First-principles data

M-type GdO$_4$Ta, $\mathrm{F_{O}}$ (4-fold site), doped with 6.25% fluorine / HSE06 / calculated widest gap in the density of states around E$_F$ 4.845 eV / calculated gap between the highest occupied and lowest unoccupied levels 0.404 eV / largest single-site spin moment (m$_{max}$) 6.937 Bohr magnetons